Calculations on P replacing As (5-fold site) in Pd4La2GeAs3 in C222, #21 (1 of 9 replaced) with r2SCAN+SOC yield a DOS near E_F (about ±0.4 eV) of 0.406 states/eV per atom.

Calculations on neutral Ag on the Pd site in In4Ag2PdLa in R-3m, #166 (32 atoms/cell) with r²SCAN yield a DOS near E_F (about ±0.4 eV) of 0.384 states/eV per atom.

With WC, we obtain for Nb4GaC3 in P63/mmc a DOS near E_F (about ±0.4 eV) of 0.303 states/eV per atom.

Calculations on a neutral H interstitial in Hf4NbC2N3 in I4mm (50-atom cell) with HSE yield a DOS near E_F (about ±0.4 eV) of 0.235 states/eV per atom.